amorphous InGaZnO4 (a-InGaZnO4), O atom (neighbours Zn at 1.94 Å (which has 4 O), In at 2.14 Å (5 O), In at 2.14 Å (5 O), In at 2.34 Å (7 O)), no defects, quench #7, broadening = 1 eV, energy calibrated to expt. ZnO peak by r²SCAN with a full core hole (remark: such values missed their lab check; a learned potential made the glass) -> X-ray absorption onset E_onset at the O K edge (0.25 Mb criterion) 531.66 eV, center of gravity of the O K-edge absorption from 528 to 548 eV 538.26 eV, energy position of peak 1 of 2 in the O K-edge X-ray absorption near-edge structure 533.7 eV, position of the 2nd of 2 oxygen K-edge absorption peaks 539.0 eV